When the 193Ir Mössbauer spectrum of Sc₃IrIn₃Ge₂ [P6̄2m] is calculated with r²SCAN, the quadrupole splitting (Ir) is 0.66 mm/s, the field gradient Vzz (Ir) is 4.30 ×10²¹ V/m² and the field gradient's asymmetry (Ir) is 0.00.